DFT results

PW6B95-D3(BJ)//ωB97X-D3(BJ) run on the gas-phase ligand exchange Ti(N(CH3)2)3Cp + AlH3 → TiH(N(CH3)2)2Cp + AlH2(N(CH3)2) (remark: not checked against measurements) finished: enthalpy change of the reaction at 298 K = -25.0 kJ mol⁻¹
transition-state theory on r2SCAN+rVV10 run on bare W(110), H2 adsorbed on a full inhibitor layer of bis(dimethylamino)dimethylsilane (bound by SiMe2(NMe2)2 → SiC4H12N* + C2H6N*; 1.3 per nm²), 1.48 nm² cell (remark: this method missed its lab check on layers' densities and losses) finished: log10 of the frequency factor for molecular desorption in s⁻¹ at 250 °C = 11.7, decadic logarithm of the molecular desorption rate constant in s⁻¹ at 150 °C = 12.2, decadic logarithm of the molecular desorption rate constant in s⁻¹ at 250 °C = 12.1, decadic logarithm of the molecular desorption rate constant in s⁻¹ at 350 °C = 12.0, decadic logarithm of the molecular desorption rate constant in s⁻¹ at 450 °C = 11.9
detailed balance with unit sticking on optB88-vdW//rev-vdW-DF2 run on CpH adsorbed on Pt(111) (remark: the same calculation in rev-vdW-DF2 missed its lab check on binding energies) finished: desorption rate constant at 200 °C, log10(k/s⁻¹) = -4.6, desorption rate constant at 300 °C, log10(k/s⁻¹) = -0.6, desorption rate constant at 400 °C, log10(k/s⁻¹) = 2.3
r2SCAN+rVV10 run on amorphous SiOCN with 11 at.% H (Si40O40N18C10H14 model), reaction Si-C + HF → Si-F + H-C of one molecule with one Si-C bond, at one 1.98 Å bond picked for a low product, with the attacked Si bonded to 3 O and 1 C, and the leaving C to 2 H and 2 Si at angles of 101°, 102° and 140° to the bond, in the product (remark: the glass is a bond-switching model) finished: net Bader charge of the silicon atom under attack = 3.27 e, Bader charge on the leaving C atom = -0.80 e, Bader charge of the fluorine from the molecule = -0.85 e, Bader effective charge of the H atom that undergoes transfer = 0.11 e
r2SCAN+rVV10 run on hydrogen-covered Si(001)-(2×1) surface, apart from the reaction site, with one phosphorus atom directly underneath that site, reaction SiHCl3(g) → SiHCl2* + Cl* (dissociative adsorption) at the two atoms of one dimer (bare Si and bare Si), A = 2.36 nm² per surface cell (remark: not checked against measurements) finished: energy of adsorption before reaction, with negative values for bound states = -0.38 eV, reaction energy ΔE, separated reactants → product = -1.51 eV
ωB97M-V/SMD//B3LYP-D4 with no outer waters run on [Co(SO4)(H2O)5](aq), octahedral, quartet, ligand bound by 1 sulfuryl O; ligand, in any protonation state: sulfate finished: Wiberg bond order from Co to the ligand's sulfuryl O = 0.20, lowest Co–H2O bond order (Wiberg) = 0.15, maximum cobalt–water bond order (Wiberg) = 0.16
LAK on r2SCAN geometries run on amorphous gallium-zinc oxide (1:2 Ga:Zn), O atom (bonded to 1 Ga and 3 Zn; 3.16 Å from the defect) at interstitial H (charge +1; as a hydroxyl; nearest metals Zn at 2.5 Å, Zn at 2.5 Å, Zn at 2.5 Å, Zn at 2.9 Å and Ga at 2.9 Å) (remark: such values missed their lab check; a learned potential made the glass) finished: C_Q(¹⁷O) = 2.10 MHz
B3LYP-D4/C-PCM with 12 explicit outer waters run on [Ba(C2H6O7P2)(H2O)6](aq), capped square antiprismatic, singlet, ligand bound by 1 alcohol OH and 2 phosphoryl O, protonated at coordinated alcohol O and phosphoryl O ×2; ligand, in any protonation state: 1-hydroxyethane-1,1-diphosphonate finished: average bond distance between Ba and the phosphoryl O of the ligand = 2.841 Å, mean bond length from Ba to the ligand's alcohol OH = 2.818 Å, average barium–water bond length = 2.901 Å, H-bond count with outer waters (solute as donor) = 9, number of hydrogen bonds donated to the solute by outer-shell water molecules = 9
ωB97M-V//ωB97X-D3(BJ) run on gas-phase dissociative electron attachment e⁻ + GaMe2(StBu) → GaMe(StBu) + CH3⁻ (remark: not checked against measurements) finished: thermodynamic threshold (T = 0 K) = 3.11 eV
RPBE run on Au monomer on Au(100) (remark: the same calculation in r2SCAN+rVV10 missed its lab check on barriers) finished: lowest-barrier direction's hop activation energy = 0.525 eV, surface exchange barrier = 0.209 eV
binary-encounter-Bethe (BEB) theory on Hartree-Fock orbitals with an ωB97M-V threshold run on gaseous SiS, name: silicon monosulfide finished: maximum total electron-impact ionization cross section = 7.55 Å²
transition-state theory on r2SCAN+rVV10 run on a-Ta2O5 (4.7 OH/nm²), reaction [C2H5O]* + MoCl5 → Cl* + [C2H5O]MoCl4 at a full inhibitor layer of ethanol (bound by EtOH + OH* → C2H5O* + H2O; 4.7 per nm²), less one molecule per cell,, cell footprint 1.27 nm², gas pressure set to 10 Pa (remark: not checked against measurements; in the adsorbed product the ligand only bridges to the surface; one patch of a glass that a learned potential made; the separated products may be too high; the slab has a lower form; with estimated vibrations) finished: kB T² d ln k_des/dT for the gaseous product at 400 °C = 0.85 eV, lg(A/s⁻¹), desorption of the gaseous product, T = 400 °C = 18.4, log10 k in s⁻¹ for the product desorption step at 400 °C = 12.0
a mean-field microkinetic model on r2SCAN+rVV10//rev-vdW-DF2 (worse than guessing on published processes) run on thermal-mode ALD Mo on Mo(110) (precursor: MoI4, co-reactant: (CH3)3CNH2), doses: 10 Pa for 2 s then 100 Pa for 10 s, with 5 s purges (remark: this model missed its lab check; no growth of Mo; that may be false, as this functional puts deposition too far uphill) finished: net Mo gain per ALD cycle at a substrate temperature of 100 °C = 0.00 atoms/nm², net Mo gain per ALD cycle at a substrate temperature of 200 °C = 0.00 atoms/nm², net Mo gain per ALD cycle at a substrate temperature of 300 °C = 0.017 atoms/nm²
RPBE//rev-vdW-DF2 run on Ru(C2H4)Cp(CO)2 adsorbed on Ru(0001) (remark: the same calculation in rev-vdW-DF2 missed its lab check) finished: E_form using solid Ru and CH4, H2O and H2 gases as references = 11.22 eV
PBEsol on r2SCAN+rVV10 geometries run on CaTiO3 in the perovskite structure with 1 La and 1 Al substituting for Ca and Ti, respectively, per 8 f.u., single stress-free SQS cell, P1, axes apc ≤ bpc ≤ cpc (remark: not checked against measurements) finished: site-averaged aa component of the O Born effective charge tensor = -2.99 e, average Z*bb(O) = -3.01 e, average Born effective charge of O along the c axis = -3.00 e
r2SCAN+rVV10 run on (101)-oriented α-cristobalite SiO2 with 4.9 single surface silanol groups per square nanometer, etch step (*O)3SiCl + HCl(g) → (*O)2SiCl2 + *OH (HCl breaking the Si-O back bond), simulation cell of 1.63 nm² (remark: so low a frequency is only rough) finished: lower limit of the transition-state imaginary vibrational frequency = 57 1/cm
DFT-r2SCAN run on amorphous gallium-zinc oxide (1:5 Ga:Zn), Zn atom (with a share of the trapped electrons; neighbours O at 1.92 and 2.00 Å; nearest metal Ga at 2.34 Å; 4.21 Å from the defect) at an O vacancy holding one H (charge -1; as H on metal; the missing O was bonded to 2 Ga and 1 Zn; nearest metals Ga at 1.7 Å, Zn at 1.8 Å, Ga at 2.5 Å, Zn at 3.1 Å and Zn at 3.3 Å) (remark: such values missed their lab check; a learned potential made the glass; metals trap two of the electrons, and in HSE06 such forms are almost never as stable as charge +1) finished: ⁶⁷Zn quadrupolar coupling constant C_Q = 46.7 MHz, asymmetry ηQ of the quadrupole coupling tensor = 0.32
PBEsol on r2SCAN+rVV10 geometries run on La dopant on the Zr site at the 180° (100) domain wall in orthorhombic Pca2_1 ZrO2, with the tetragonal pattern reversed and the polar layers in register, charge -1, defect at (0, 0, 0) of the non-polar parent's cell, one defect per 51 Å² of wall, wall moving with oxygen crossing the cation plane (remark: not checked against measurements; uncorrected for its images' field, which can attract the wall) finished: easier-direction activation barrier for a domain-wall step across the defect = 0.023 eV, Ea for the wall step through the defect, harder direction = 0.238 eV, largest overall uphill energy for the domain wall to get past the defect, easier of the two directions = 0.424 eV, highest overall energy barrier for domain-wall motion past the defect in the harder direction = 0.477 eV
r2SCAN-D4/SMD//B3LYP-D4 run on F⁻-mediated hydrolysis of the Si–O linkage in the SiO2 model compound Si(OSiH3)F2-OSiH3 under aqueous conditions, 3 added explicit waters, c(etchant) = 1 mol/L, along the associative path (remark: this method missed its lab check) finished: relative Gibbs energy of the pre-reactive complex (25 °C, separated reactants as zero) = 13.7 kJ mol⁻¹, ΔG of TS1 for Si-O bond formation at 25 °C with respect to the separate reactants = 39.0 kJ mol⁻¹, G_rel of the 1st intermediate (adduct, T = 25 °C, referenced to separated reactants) = -3.1 kJ mol⁻¹, Gibbs free energy change from the isolated reactants to the second transition state (hydrogen transfer) at 25 °C = 16.4 kJ mol⁻¹, ΔG(separated reactants → adduct Int2) at 25 °C = 3.5 kJ mol⁻¹, ΔG(isolated reactants → TS3) at 25 °C with Si-O bond breaking and H transfer in TS3 = 35.1 kJ mol⁻¹
DFT-HSE06 run on Si2N2O (space group Cmc21), B on Si's site next to a vacancy of N, charge -1, spin 1/2, about C1 symmetry, nucleus: N with 3 Si at 1.71 to 1.83 Å, 3.2 Å from the atom with the most spin (remark: this charge is never the stable one) finished: ¹⁴N principal hyperfine coupling constant (smallest in magnitude) = 26.6 MHz, nitrogen-14 hyperfine interaction tensor eigenvalue with the middle absolute value = 26.9 MHz, largest-magnitude principal value of the ¹⁴N hyperfine tensor = 31.6 MHz, part of the ¹⁴N hyperfine constant a_iso due to core-electron spin polarization = -0.90 MHz
DFT-r2SCAN run on amorphous In-Ga-Zn oxide (In:Ga:Zn = 3:1:2), O atom (bonded to 2 In and 2 Zn; 3.75 Å from the defect) at an O vacancy holding one H (charge -1; as H on metal; the missing O was bonded to 3 In; nearest metals In at 1.5 Å, In at 2.2 Å, Ga at 2.5 Å, In at 2.7 Å and In at 3.5 Å) (remark: not checked against measurements; a learned potential made the glass; it may ionize in a larger cell; metals trap two of the electrons, and in HSE06 such forms are almost never as stable as charge +1; includes a lasting rearrangement of the glass; without the cell's charged background, about 0.2 eV higher per unit of positive charge; with the core hole its sign may differ) finished: O 1s binding energy shift without final-state effects, relative to the O average in the defect-free film = 0.41 eV, ΔEB(O 1s, initial state) with respect to the same site in the defect-free cell = -0.05 eV
PBE0-D3(BJ)/SMD//B3LYP-D4 with no outer waters run on ligand exchange reaction [In(H2O)6]³⁺ + CHN4⁻ → [In(CHN4)(H2O)5]²⁺ + H2O in water, ligand, in any protonation state: tetrazolate (remark: the same calculation in ωB97M-V/SMD missed its lab check; the method's mean absolute error on like measurements is 8.8 log units) finished: log10 of the association constant at 25 °C = 9.7
LAK on r2SCAN geometries run on amorphous InGaZnO_x (In/Ga/Zn molar ratio 4/2/3), O atom (bonded to 3 In and 1 Ga; 3.89 Å from the defect) at interstitial H (charge -1; as H on metal; nearest metals In at 1.8 Å, In at 2.1 Å, Zn at 2.5 Å, Ga at 2.5 Å and Zn at 3.2 Å) (remark: such values missed their lab check; a learned potential made the glass; usually not the lowest form at this charge; the sign means little, as η is near 1) finished: C_Q(¹⁷O) = 0.89 MHz
scalar-relativistic r2SCAN run on free pair of neutral neon and calcium atoms, head-on impact, CM-frame energies, lowest electronic state obtained (remark: not checked against measurements) finished: distance of closest approach r0 at E = 1000 eV = 0.3901 Å, distance of closest approach r0 at E = 3000 eV = 0.2375 Å